Task: estimate the DFT-r2SCAN result for a Ta dopant on a Ga site in CuAu-type In<sub>0.5</sub>Ga<sub>0.5</sub>As (In and Ga in alternate (001) planes (the real alloy is mostly random), charge +2) (remark: such values missed their lab check, which had only other elements; one k-point can split like atoms by about 0.3 eV).
Answer: average change in indium 3d binding energy from its perfect-crystal value for 8 atoms 4.2 Å from the defect center (initial-state approximation) 0.54 eV and average change in gallium 2p binding energy from its perfect-crystal value for 4 atoms 4.2 Å from the defect center (initial-state approximation) 0.51 eV